{"compound": "CsRbLi2TiSe4", "space_group": "P2", "method": "DFT-PBEsol", "aggregate shear-wave velocity V_S [km s⁻¹]": 1.678, "elastic Debye temperature θ_D [K]": 181.3}
{"compound": "YNiB2", "space_group": "Amm2, no. 38", "method": "DFT-r2SCAN", "aggregate shear-wave velocity V_S [km s⁻¹]": 3.485, "elastic Debye temperature θ_D [K]": 485.1}
{"compound": "Cd2Sb2O7", "space_group": "C2/m, no. 12", "method": "DFT-PBEsol", "aggregate shear-wave velocity V_S [km s⁻¹]": 2.038, "elastic Debye temperature θ_D [K]": 273.7}
{"compound": "MgGeAs2", "space_group": "Pna2_1, no. 33", "method": "DFT-PBEsol", "aggregate shear-wave velocity V_S [km s⁻¹]": 2.416, "elastic Debye temperature θ_D [K]": 276.4}
{"compound": "AuCuGa2TeSe3", "space_group": "Cm", "method": "DFT-PBEsol", "aggregate shear-wave velocity V_S [km s⁻¹]": 1.835, "elastic Debye temperature θ_D [K]": 212.6}
{"compound": "ordered Ga0.75Al0.25As0.25Sb0.75", "space_group": "Pmm2, no. 25", "method": "DFT-PBEsol", "aggregate shear-wave velocity V_S [km s⁻¹]": 2.522, "elastic Debye temperature θ_D [K]": 277.7}
{"compound": "Ag2In2SeSTe2", "space_group": "P1", "method": "MACE-MPA-0+D3(BJ) (machine-learned potential)", "aggregate shear-wave velocity V_S [km s⁻¹]": 1.405, "elastic Debye temperature θ_D [K]": 152.9}
{"compound": "InCoF6", "space_group": "R-3", "method": "DFT-PBEsol", "aggregate shear-wave velocity V_S [km s⁻¹]": 2.429, "elastic Debye temperature θ_D [K]": 332.9}
{"compound": "Sr6InGa2Si3", "space_group": "C2, no. 5", "method": "MACE-MPA-0 (machine-learned potential)", "aggregate shear-wave velocity V_S [km s⁻¹]": 2.396, "elastic Debye temperature θ_D [K]": 253.4}
{"compound": "ordered LiAlSi0.25Ge0.75", "space_group": "P-43m, no. 215", "method": "DFT-PBEsol", "aggregate shear-wave velocity V_S [km s⁻¹]": 4.127, "elastic Debye temperature θ_D [K]": 521.5}
{"compound": "Nb6RhAu", "space_group": "Pm-3, no. 200", "method": "DFT (LDA)", "aggregate shear-wave velocity V_S [km s⁻¹]": 2.861, "elastic Debye temperature θ_D [K]": 374.1}
{"compound": "SrAgAsO4", "space_group": "Cmcm, no. 63", "method": "DFT-PBEsol", "aggregate shear-wave velocity V_S [km s⁻¹]": 2.153, "elastic Debye temperature θ_D [K]": 293.2}
{"compound": "Na2AgBi", "space_group": "Cmcm, no. 63", "method": "DFT-PBEsol", "aggregate shear-wave velocity V_S [km s⁻¹]": 1.571, "elastic Debye temperature θ_D [K]": 173.8}
{"compound": "SrIrFeB2", "space_group": "I-4m2, no. 119", "method": "DFT-PBEsol", "aggregate shear-wave velocity V_S [km s⁻¹]": 2.658, "elastic Debye temperature θ_D [K]": 356.1}
{"compound": "ordered K2RbAu2Br0.5Cl0.5", "space_group": "I-4m2, no. 119", "method": "PET-OMat-S (machine-learned potential)", "aggregate shear-wave velocity V_S [km s⁻¹]": 1.190, "elastic Debye temperature θ_D [K]": 122.6}
{"compound": "Sc2SnSeS3", "space_group": "Cm, no. 8", "method": "PET-OMat-S (machine-learned potential)", "aggregate shear-wave velocity V_S [km s⁻¹]": 2.562, "elastic Debye temperature θ_D [K]": 291.1}
{"compound": "Hg3SbAs2P3", "space_group": "Cm, no. 8", "method": "r²SCAN+D3(BJ)", "aggregate shear-wave velocity V_S [km s⁻¹]": 1.445, "elastic Debye temperature θ_D [K]": 161.7}
{"compound": "Ba2H2BrCl3", "space_group": "Pm", "method": "PET-OMat-S (machine-learned potential)", "aggregate shear-wave velocity V_S [km s⁻¹]": 1.610, "elastic Debye temperature θ_D [K]": 179.8}
{"compound": "LiTlCl2", "space_group": "Cmcm, no. 63", "method": "DFT-HSE06", "aggregate shear-wave velocity V_S [km s⁻¹]": 1.316, "elastic Debye temperature θ_D [K]": 147.6}
{"compound": "CaZrTi2O7", "space_group": "C2, no. 5", "method": "DFT-PBEsol", "aggregate shear-wave velocity V_S [km s⁻¹]": 3.186, "elastic Debye temperature θ_D [K]": 444.1}
{"compound": "Ru4HfSi3", "space_group": "Im-3m, no. 229", "method": "PET-OMAD-S (machine-learned potential)", "aggregate shear-wave velocity V_S [km s⁻¹]": 3.427, "elastic Debye temperature θ_D [K]": 480.0}
{"compound": "Pb2MgSSe2", "space_group": "Imm2, no. 44", "method": "DFT-PBEsol", "aggregate shear-wave velocity V_S [km s⁻¹]": 1.965, "elastic Debye temperature θ_D [K]": 223.8}
{"compound": "Ti3GeN4O2", "space_group": "P1", "method": "DFT-HSE06", "aggregate shear-wave velocity V_S [km s⁻¹]": 3.364, "elastic Debye temperature θ_D [K]": 448.9}
{"compound": "Li3Ba2SrP3", "space_group": "R32, no. 155", "method": "PET-OMat-S+D3(BJ) (machine-learned potential)", "aggregate shear-wave velocity V_S [km s⁻¹]": 2.628, "elastic Debye temperature θ_D [K]": 302.9}
{"compound": "Ca3MgAsSe2Cl", "space_group": "Immm, no. 71", "method": "PET-OMAD-S (machine-learned potential)", "aggregate shear-wave velocity V_S [km s⁻¹]": 2.889, "elastic Debye temperature θ_D [K]": 330.9}
{"compound": "LaTaN2O", "space_group": "Ima2, no. 46", "method": "DFT-PBEsol", "aggregate shear-wave velocity V_S [km s⁻¹]": 2.697, "elastic Debye temperature θ_D [K]": 384.1}
{"compound": "MgCdPbSiPAs3", "space_group": "P1, no. 1", "method": "DFT-PBEsol", "aggregate shear-wave velocity V_S [km s⁻¹]": 2.177, "elastic Debye temperature θ_D [K]": 246.3}
{"compound": "ZnPt2In", "space_group": "Pmm2, no. 25", "method": "DFT-PBEsol", "aggregate shear-wave velocity V_S [km s⁻¹]": 1.457, "elastic Debye temperature θ_D [K]": 196.1}
{"compound": "Gd3HfO", "space_group": "P-4m2", "method": "DFT-PBEsol", "aggregate shear-wave velocity V_S [km s⁻¹]": 2.078, "elastic Debye temperature θ_D [K]": 246.2}
{"compound": "ordered InP0.5Sb0.5", "space_group": "C2/m, no. 12", "method": "DFT-PBEsol", "aggregate shear-wave velocity V_S [km s⁻¹]": 1.857, "elastic Debye temperature θ_D [K]": 215.9}
{"compound": "Co2GaBiO6", "space_group": "R3, no. 146", "method": "DFT-PBEsol", "remark": "not the ground state", "aggregate shear-wave velocity V_S [km s⁻¹]": 2.650, "elastic Debye temperature θ_D [K]": 405.4}
{"compound": "CsNO2", "space_group": "C2", "method": "GAM", "aggregate shear-wave velocity V_S [km s⁻¹]": 1.001, "elastic Debye temperature θ_D [K]": 114.8}